Simulation summary

Formula & Space group & Case & Functional & Remark & Result \\
\hline
Mo & Im-3m & Ru on Mo's site next to a vacancy of Mo, in the lowest form on its migration path & PBEsol & a rival form or path lies close; this method missed its lab check & relaxation volume -7.7 Å³ \\
amorphous-phase Si$_3$N$_4$ & - & reaction Si-N + H2S → Si-SH + H-N of one molecule with one Si-N bond, one representative bond, d(Si–N) = 1.81 Å, forming ∠Si–N–Si = 114° and 125°, attacked Si bound to 4 N, leaving N to 3 Si & PBE0-D3(BJ) on r2SCAN+rVV10 geometries & not checked against measurements; a learned potential made the glass; other bonds change too & energy of the molecule beside the bond before it reacts (relative to the free gas and the empty glass) 3.29 eV \\